Calculated properties

r2SCAN run on Hf3Co6B3Si2Ge (Fmm2, #42), biaxially strained by -2.25% in the (001) plane finished: maximum first-shell Hf–neighbour separation r_max = 3.108 Å, perpendicular strain ε⊥ along the (001) normal = 2.038 %
r2SCAN run on MnFe14Al (Cmmm, #65) finished: magnetization M = 2.27 Bohr magnetons per atom